Calculated properties

Compound & System & Functional & Remark & Result \\
\hline
methylated a-SiO$_{2}$ slab modeling SiOCH, bearing 2.8 Si-CH$_{3}$ groups and 1.4 OH groups per nm² & benzenethiol adsorbed, at a gas pressure of 10 Pa, in a 1.45 nm² simulation cell & transition-state theory on HSE06-D3(BJ)//r²SCAN+rVV10 & not checked against measurements; one patch of a glass that a learned potential made; the slab may have a lower form & log10 of the equilibrium fractional coverage by the intact molecule, ignoring reactions (250 °C) -4.4 \\
amorphous Si$_{3}$N$_{4}$ with 4.3×10¹⁴ cm⁻² NH$_{2}$ and 4.3×10¹⁴ cm⁻² NH & HfCl4 adsorbed on a full inhibitor layer of HCOOH (bound by HCOOH + NH2* → CHO2* + NH3; 4.3 per nm²), at a gas pressure of 10 Pa, in a 1.16 nm² simulation cell & transition-state theory on rev-vdW-DF2//r²SCAN+rVV10 & not checked against measurements; one patch of a glass that a learned potential made; the slab has a lower form; with estimated vibrations & log10 of the equilibrium fractional coverage by the intact molecule, ignoring reactions (250 °C) -0.2 \\
Cu(111) (clean surface) & ethanol adsorbed, at a gas pressure of 10 Pa, in a 0.88 nm² simulation cell & transition-state theory on r²SCAN+rVV10 & - & log10 of the equilibrium fractional coverage by the intact molecule, ignoring reactions (250 °C) -6.0 \\
non-crystalline HfO$_{2}$ with 6.7 surface OH groups per square nanometer & PCl3 adsorbed, at a gas pressure of 10 Pa, in a 1.19 nm² simulation cell & transition-state theory on rev-vdW-DF2//r²SCAN+rVV10 & not checked against measurements; one patch of a glass that a learned potential made & log10 of the equilibrium fractional coverage by the intact molecule, ignoring reactions (250 °C) -6.5 \\
(2×1) oxygen-covered W(110) surface (½ ML in threefold sites) & (dimethylamino)trimethylsilane adsorbed, at a gas pressure of 10 Pa, in a 1.13 nm² simulation cell & transition-state theory on r²SCAN+rVV10 & not checked against measurements & log10 of the equilibrium fractional coverage by the intact molecule, ignoring reactions (250 °C) -6.3 \\
Ru(0001) (clean surface) & methoxo(methyl)bis(methylcyclopentadienyl)hafnium adsorbed on a full inhibitor layer of butylphosphonic acid (bound by BuPO3H2 → PC4H10O3* + ½ H2; 5.7 per nm²), at a gas pressure of 10 Pa, in a 1.57 nm² simulation cell & transition-state theory on optB88-vdW//r²SCAN+rVV10 & not checked against measurements; the reference layer relaxed to a lower form; with estimated vibrations & log10 of the equilibrium fractional coverage by the intact molecule, ignoring reactions (250 °C) -7.1 \\
Mo(110) (clean surface) & HfCl4 adsorbed on a full inhibitor layer of butanethiol (bound by BuSH → C4H9S* + ½ H2; 5.9 per nm²), at a gas pressure of 10 Pa, in a 1.54 nm² simulation cell & transition-state theory on r²SCAN+rVV10 & not checked against measurements; with estimated vibrations & log10 of the equilibrium fractional coverage by the intact molecule, ignoring reactions (250 °C) -10.1 \\
pristine (100) surface of TiN & WCl5 adsorbed on a full inhibitor layer of butanethiol (bound by BuSH → C4H9S* + ½ H2; 5.6 per nm²), at a gas pressure of 10 Pa, in a 1.78 nm² simulation cell & transition-state theory on r²SCAN+rVV10 & not checked against measurements; the reference layer relaxed to a lower form; with estimated vibrations & log10 of the equilibrium fractional coverage by the intact molecule, ignoring reactions (400 °C) -9.1 \\
non-crystalline Al$_{2}$O$_{3}$ with 7.2 surface OH groups per square nanometer & MoO2Cl2 adsorbed on a full inhibitor layer of tris(dimethylamino)(methyl)silane (bound by SiMe(NMe2)3 + H* → SiC5H15N2* + C2H7N; 1.8 per nm²), at a gas pressure of 10 Pa, in a 1.11 nm² simulation cell & transition-state theory on r²SCAN+rVV10 & not checked against measurements; one patch of a glass that a learned potential made; the slab has a lower form; with estimated vibrations & log10 of the equilibrium fractional coverage by the intact molecule, ignoring reactions (400 °C) -4.6 \\
non-crystalline InGaZnO$_{4}$ with 6.9 surface OH groups per square nanometer & tricarbonyl(trimethylenemethane)ruthenium adsorbed on a full inhibitor layer of (dimethylamino)trimethylsilane (bound by SiMe3(NMe2) + H* → SiC3H9* + C2H7N; 3.4 per nm²), less one molecule per cell,, at a gas pressure of 10 Pa, in a 1.16 nm² simulation cell & transition-state theory on rev-vdW-DF2//r²SCAN+rVV10 & not checked against measurements; one patch of a glass that a learned potential made; the slab has a lower form; with estimated vibrations & log10 of the equilibrium fractional coverage by the intact molecule, ignoring reactions (250 °C) -9.9 \\